We ran GGA-PBEsol on cubic Sn [No. 225] and found that its D(E) averaged from about 0.2 eV below to about 0.2 eV above E_F is 0.536 states/eV per atom. We ran GGA-PBEsol on a nanosheet of MoSe3TeW (uniaxially strained in-plane by -0.75%, normal to a shortest lattice vector) (remark: doubtful) and found that its ionization energy is 5.31 eV. When monoclinic tantalum platinum telluride (TaPtTe4) [No. 10] is calculated with r²SCAN, the D(E) averaged from about 0.2 eV below to about 0.2 eV above E_F is 0.565 states/eV per atom. We ran GGA-PBE on BaLi2 [P6/mmm] and found that its lowest Γ-point phonon frequency excluding acoustic modes (imaginary reported as negative) is 164.9 cm-1. When tetragonal C2GeMn6Sn [No. 123] (-1.5% isotropic strain within the (001) plane) is calculated with GGA-PBEsol, the lattice parameter along the a axis is 3.736 Å, the unit cell dimension c is 7.648 Å, the crystal density is 8.477 g/cm^3, the average distance from each atom to its closest neighbor is 2.030 Å, the minimum distance from Mn to its nearest neighbors is 1.870 Å and the maximum first-shell bond length around manganese is 1.912 Å. When L12 Fe3Ni [No. 221] is calculated with PW91, the D(E) averaged from about 0.2 eV below to about 0.2 eV above E_F is 1.369 states/eV per atom, the mean Fermi velocity ⟨v_F⟩ is 2.640 10⁵ m/s, the spin polarization near the Fermi level is 17.53 % and the largest atomic spin magnetic moment is 1.825 μB. We ran GGA-PBEsol on monoclinic tin germanide (SnGe2) [No. 12] (+3% isotropic strain within the (001) plane) and found that its lattice parameter along the a axis is 14.36 Å, its cell parameter along the b axis is 4.345 Å, its unit cell dimension c is 5.876 Å, its crystal density is 5.301 g/cm^3, its average distance from each atom to its closest neighbor is 2.553 Å and its minimum distance from Sn to its nearest neighbors is 2.657 Å. We ran MACE-MPA-0 (machine-learned potential) on tetragonal gadolinium bismuth vanadium oxide (GdBiV2O8) [No. 119] and found that its bulk modulus K is 109 GPa.